DFT results

[r2SCAN+rVV10] silver tantalum niobium sulfide AgTaNbS₄ in P3m1, no. 156: silver 4d density of states at the Fermi energy per eV per silver atom = 0.021, tantalum 5d density of states at the Fermi energy per eV per tantalum atom = 1.02, niobium 4d density of states at the Fermi energy per eV per niobium atom = 0.85, sulfur 3p density of states at the Fermi energy per eV per sulfur atom = 0.12
[DFT-r2SCAN] Hf2Ir5GaB2 in P4/mbm: ⟨V_Bader⟩(Hf) = 11.6 Å3, ⟨V_Bader⟩(Ir) = 17.7 Å3, ⟨V_Bader⟩(Ga) = 10.9 Å3, ⟨V_Bader⟩(B) = 6.9 Å3
[DFT-r2SCAN] MgHf₂Co₂Ir₂Al in P4̄m2, no. 115: ρλ figure of merit along the worst transport axis = 20.8 ×10⁻¹⁶ Ω m²
[DFT-r2SCAN] Sm₁₀Au₃As₈O₁₀ in I4/m, no. 87: cell volume per atom = 19.4 Å³/atom
[DFT-r2SCAN] NiRu₅ intermetallic in Amm2, no. 38: shear modulus = 165 GPa, elastic modulus (E) = 422 GPa, negative ratio of transverse to axial strain = 0.28, theoretical density = 11.9 g cm⁻³, bulk modulus = 318 GPa, AU = 0.15
[r2SCAN+rVV10] C₂₀H₁₄S₂ in P1̄, no. 2: closest C–H contact distance = 1.08 angstrom, minimum C–C interatomic distance = 1.38 angstrom, closest C–S contact distance = 1.64 angstrom
[DFT-r2SCAN] strontium manganese nitride Sr₄MnN₄ in Pnma, no. 62: spacing between the uppermost valence band and the next one of like spin = 0.00 eV
[DFT-r2SCAN] MnSc₂Se₂S₂ in Cm, no. 8: principal EFG component Vzz at the Mn site = -1.98 ×10²¹ V/m², manganese electric field gradient (EFG) asymmetry parameter = 0.24, Mn NQCC (absolute value) = 15.8 MHz, highest NQR transition frequency for Mn = 4.68 MHz